Computed values

MgGa2HfO6 (space group R3), -2.4% uniaxial strain along [11-20]
functional: DFT-PBEsol
calculated E_gap: 3.60 eV

InAgTi (space group F4̄3m, no. 216)
functional: evGW@r2SCAN
remark: doubtful: the gap is so narrow that the bands may be crossed or inverted
calculated E_gap: 0.09 eV

BeTe (space group F-43m), -1% uniaxial strain along [001]
functional: DFT-PBEsol
calculated E_gap: 1.71 eV
expt.: unstrained BeTe (F-43m): band gap 2.8 eV

Zn₃Mg₃S₂Te₃Se (space group Cm, no. 8), +1% uniaxial strain along [010]
functional: N12-SX
calculated E_gap: 2.62 eV